formula & space group & system & theory & remark & m$_{e}$* [m_e] \\
\hline
orthorhombic C$_{6}$H$_{2}$Br$_{2}$N$_{2}$O & #19 & pressure: 4 GPa & SOGGA11 & doubtful & 4.73 \\